monoclinic HfO2, interstitial Co, charge +2, spin 1/2, about Ci symmetry, nucleus: O with 1 Co at 1.89 Å and 3 Hf at 2.15 to 2.22 Å, 1.89 Å from the atom with the most spin, mean of 2 alike by HSE06 => oxygen-17 hyperfine interaction tensor eigenvalue closest to zero -0.87 MHz, intermediate-magnitude principal value of the ¹⁷O hyperfine tensor -1.57 MHz, largest-magnitude principal value of the ¹⁷O hyperfine tensor 4.78 MHz, core spin-polarisation contribution to A_iso(¹⁷O) -2.85 MHz